| Crystal | Symmetry | Theory | Direct absorption edge (α = 1 μm⁻¹) [eV] | Calculated onset–gap separation (E_onset − E_gap) [eV] | Direct absorption edge (α = 10 μm⁻¹) [eV] | Absorption coefficient at 589 nm from direct transitions [per μm] | Ideal solar conversion efficiency of a 0.5 micron thick PV cell without phonon-assisted absorption [%] |
|---|---|---|---|---|---|---|---|
| vanadium fluoride (VF4) | Cmmm, orthorhombic | r2SCAN+U+rVV10 shifted to the HSE06 gap | 6.13 | 2.18 | 6.27 | 0.00 | 0.0 |